compound & symmetry & case & functional & remark & result & experiment \\
\hline
Ba$_7$(BO$_3$)$_3$(PO$_4$)Te & P6$_3$mc & - & r2SCAN meta-GGA & - & formation energy from the elements -2.94 eV atom⁻¹ & - \\
La$_3$Ir$_4$ & R$\bar{3}$ & - & r2SCAN meta-GGA & - & magnetization M 0.00 Bohr magnetons per atom & - \\
Fe$_2$GaB$_2$ & Cmmm & - & r2SCAN meta-GGA & - & bulk modulus B$_0$ 227 GPa & - \\
NiHfO3 & R-3 & - & r2SCAN+U & - & volume per atom 11.3 Å^3/atom & - \\
rock-salt LaP & Fm-3m & - & HSE06 hybrid DFT & - & formation energy from the elements -1.79 eV atom⁻¹ & formation enthalpy -72.2 kcal/mol (NaCl type) \\
GdAl$_7$Nb$_8$O$_{32}$ & Pm & (001) face & r2SCAN meta-GGA & - & surface formation energy 0.73 J/m2 & - \\
Mn$_3$Ir$_2$Sb$_3$ & Imm2 & - & r2SCAN meta-GGA & - & shear elastic modulus 33 GPa; Young's modulus (Y) 89 GPa & - \\
wurtzite gallium(III) arsenide & - & - & HSE06 hybrid DFT & - & calculated band gap 1.33 eV & GaAs (phase not stated): band gap 1.43 eV (low-temperature grown) \\
barium monoxide & P6$_3$/mmc & - & r2SCAN meta-GGA & - & Wulff-shape surface energy Σγ_hkl A$_{hkl}$/ΣA_hkl 0.63 J/m2; Wulff area fraction of the main facet family 36 %; equilibrium crystal shape (ECS) flatness 1; elongation of the equilibrium crystal habit 1.22; Wulff crystal sphericity 0.95; E$_{form}$ (5 nm NP) -2.644 eV atom⁻¹ & - \\
Nd$_6$ScMg$_{22}$ & R3m & H in an interstitial position & r2SCAN meta-GGA & 4f moments left out & H–host binding energy for a single guest atom 1.21 eV; lattice volume expansion due to a single hydrogen interstitial 0.5 Å³; change in total magnetization of the cell upon insertion of one H atom 0.77 Bohr magnetons & - \\
In$_{33}$Bi$_{31}$O & Pm & (001) face & r2SCAN+rVV10 & - & surface formation energy 0.30 J/m2 & - \\
WO(P$_2$O$_7$) & C2/m & - & the RPA on parting layers (on PBEsol's orbitals, with r2SCAN+rVV10's spacing and relaxation) & - & exfoliation energy per unit area at the RPA level 12.3 meV Å⁻² & - \\